First-principles data

1. hafnium pentatelluride (HfTe5) [Cmcm, No. 63], on the lattice of CrTe5: r²SCAN density of states within about 0.4 eV of the Fermi level 0.147 states/eV per atom
2. Pd2TeSeO6 [Cm, No. 8], +2% uniaxial strain along [010]: QSGW calculated band gap 3.4 eV
3. uranium platinum carbide U2PtC2 [I4/mmm, No. 139]: HISS (remark: doubtful) volume 17 Å³ per atom
4. Ti-In compound Ti5In3 [Cmmm, No. 65]: HISS volume 18 Å³ per atom